Computed values

Crystal  Space group  System  Theory  Remark  Result
vitreous Ga2O3  -  one Ne atom, at one cell's bottleneck, in a ring of 4 Ga and 4 O atoms, centred 2.03 Å from the nearest atom of the undisturbed glass, closest contact Ne to O 2.20 Å, at the transition state  r2SCAN+rVV10  a learned potential made the glass  guest harm. vib. freq. (highest, glass fixed) 420 cm^-1; 2nd highest harmonic normal-mode frequency of the gas species with the glass network fixed 400 cm^-1
clean GaAs(110) surface under −3.0% in-plane strain  -  reaction AsH3(g) → AsH2* + H* (dissociative adsorption; AsH2 goes to the Ga atom and H to the As atom) at two bonded surface atoms (bare Ga and bare As), cell cross-section 1.27 nm² parallel to the surface  ωB97M-V//r2SCAN+rVV10  not checked against measurements  precursor-state adsorption energy before reaction (negative = bound) -0.65 eV; energy change on going from the separated reactants to the product -0.10 eV; energy of the product at the best site found, relative to the separated reactants -0.71 eV
MnCl2(s)  R-3m  etch reaction MnCl2(s) + 2 H(Me2amd)(g) → Mn(Me2amd)2(g) + 2 HCl(g) (Me2amd = N,N'-dimethylacetamidinate)  HSE06-D3(BJ)//r2SCAN+rVV10  only r2SCAN+rVV10 has a lab check's verdict  overall reaction energy per atom removed 3.49 eV
interstitial C near the interface of nitrided SiO2 on the polar faces of 4H-SiC  -  1.8 Å into the amorphous SiO2 from interface 1, the Si face, (0001), of 4H-SiC against nitrided SiO2, bonded to 1 C + 1 H at charge +2, bonded to 1 C + 2 Si at charge -2  TASK  one site in one model; its rebonding leaves an atom further out short of a bond; the defect moves or rebonds away from this site; not converged with the cell's size; the same calculation in HSE06 missed its lab check  U_eff = E(q+1) + E(q−1) − 2E(q) at q = +1 -0.34 eV
amorphous oxide of In and Ga in the atomic ratio 1:1  -  In atom (neighbours O at 2.05, 2.05, 2.05 and 2.07 Å; nearest metal Ga at 3.16 Å; 4.93 Å from the defect) at an O vacancy with one H 3.1 Å away (charge 0; as H on metal; the missing O was bonded to 1 In and 2 Ga; the metals nearest to the vacant site are Ga at 1.9 Å, Ga at 2.2 Å, In at 2.2 Å, Ga at 2.6 Å and Ga at 3.5 Å)  DFT (r2SCAN)  a learned potential made the glass; it may ionize in a larger cell; this form is never the stable one in HSE06  s-like net spin within the atom's PAW radius 0.003 electrons; spin-up minus spin-down p occupancy of the atom's PAW sphere 0.000 electrons; d spin density integrated over the atom's PAW sphere 0.000 electrons
cubic Y2O3  No. 206  N incorporated on the O sublattice (N_O), total magnetic moment 1 μB for q = +2 and 0 μB for q = +1  HISS  one charge is never the lowest (negative U); the spin is unsure; the host also self-traps holes; such values missed their lab check  emission FWHM at 0 K for hole capture in charge state +1 0.61 eV
sapphire (Al2O3)  -  complex of C incorporated on the Al sublattice and Zn incorporated on the Al sublattice (C_Al–Zn_Al), charge -1, spin 1/2, about C1 symmetry, nucleus: C with 3 O at 1.36 to 1.40 Å, part of the defect and with the most spin  DD-PBE0 on HSE06 geometries  -  ¹³C Fermi contact term a 391 MHz; ¹³C anisotropic hyperfine parameter b (A∥ = a + 2b) 80.8 MHz; local spin population from Voronoi analysis 0.683 electrons
aqueous Zr(OH)3-OZr(OH)3 + HF2⁻ reaction (Zr–O cleavage, ZrO2 cluster model)  -  1 further explicit water, etchant at 1 M, pathway in which the metal is attacked first by the new group  LC-ωPBE-D3(BJ)/SMD//B3LYP-D4  this method missed its lab check; includes the metal's uptake of water; the metal may hold too few waters; with so few waters the separated reactants lie too high, so the etchant seems too reactive; forms with a further bridge, which can be much lower, were left out  free-energy change from the separated reactants to the third intermediate at 25 °C (scissile bond intact, incoming non-water group coordinated to the metal) -114.4 kJ/mol; free energy of the product complex with respect to the isolated reactants at 25 °C -67.2 kJ/mol
bare WC(0001), ending in W  -  ordered monolayer of the carboxylic acid C9H18O2 (R-COOH → RCOO* + ½ H2, R = octyl), 5.47 molecules per nm², 2 per cell  r2SCAN+rVV10 on rev-vdW-DF2 geometries  this kind of calculation missed its lab check; such changes were mostly too negative  work function change upon coating -2.27 eV
monoclinic HfO2  No. 14  complex of Ba incorporated on the Hf sublattice and Ta incorporated on the Hf sublattice (Ba_Hf–Ta_Hf), total magnetic moment 0 μB for q = +1 and 1 μB for q = 0  DD-r2SCAN  one charge is never the lowest (negative U)  mass-weighted structural difference ΔQ = (Σ mi ΔR_i²)^½ between charge states +1 and 0 4.47 amu^½ Å; largest single-atom relaxation between charge states +1 and 0 0.42 Å
α-cristobalite SiO2(101) with a single-silanol surface concentration of 4.9 × 10¹⁴ cm⁻²  -  reaction O-SiH2I* + H2O2 → O-SiHI(OH)* + H2O (oxidant's insertion; following O-H* + SiH2I2 → O-SiH2I* + HI; the grafted Si is bonded to one O of the surface), calculated in a cell of 1.63 square nanometers  HSE06-D3(BJ)//r2SCAN+rVV10  not checked against measurements; a lower path may exist; other bonds change too  transition-state energy above the adsorbed reactants 1.03 eV; ΔE‡ relative to separated reactants 0.35 eV; reverse barrier from the adsorbed products 6.00 eV; maximum rise in energy from any state to a later one on the full reaction and desorption profile 1.40 eV
SiHCl2 on TaSi2(10-12) with Si termination and an Br precoverage of 7.9 per nm²  -  1.53 nm² of surface per periodic cell  r2SCAN+rVV10//rev-vdW-DF2  the same calculation in rev-vdW-DF2 missed its lab check on clean surfaces; the surface itself rearranges; the layer rearranges into a higher form than its reference, and a lower one may exist; the layer has a lower arrangement that the search missed; may include a further rebuilding of the surface  formation energy relative to HCl(g), SiH4(g) and H2(g) -1.22 eV
bare Mo(110) slab  -  F atom (bonded to C, and to Mo of the surface) of intact adsorbed CH3F, adsorbed at an areal density of 0.89/nm²  PBEsol ΔSCF on r2SCAN+rVV10 geometries  its lab check passed, but had no case like this  EB(F 1s) (EF = 0, calibrated to one experimental line) 686.79 eV
SiH2Cl adsorbed on Co/Si-terminated CoSi(100) precovered with 0.6 iPr-dad per nm²  -  1.56 nm² cell, iPr-dad: 1,4-diisopropyl-1,4-diazabutadiene  RPBE//rev-vdW-DF2  the same calculation in rev-vdW-DF2 missed its lab check on clean surfaces; the clean surface's cell may differ in width  E_ads − E_ads(clean surface), positive if weaker 0.01 eV
SiICH3* dissociation to SiCH3* + I* over Si-terminated HfSi(210) (lattice constants b < c < a)  -  -  rev-vdW-DF2  not checked against measurements  surface reaction energy ΔE, each adsorbate in its own cell 0.18 eV
initially bare Ir(100), after adsorbing 0.9 Cl per nm²  -  reaction 1/2 Cl2(g) → Cl(surface), 1.18 nm² cell  RPBE//r2SCAN+rVV10  r2SCAN+rVV10 missed its lab check  mean reaction energy between zero coverage and this coverage -1.62 eV